Simulation summary

Compound, System, Functional, Remark, Shortest bond length O-Al [Å], Longest bond length O-Al [Å]
hydroxylated α-Al2O3(0001) substrate with 5.1 × 10¹⁴ terminal and 5.1 × 10¹⁴ bridging OH groups per cm², "surface O atom (bonded to 3 Al; 2.4 Å below the adsorbate-free surface's top heavy atom) beside reacted HCl (split into Cl (with no bond to the surface) and H (on O)), areal coverage of 0.73 per square nanometer", r2SCAN+rVV10, other products may be lower, 1.71, 1.87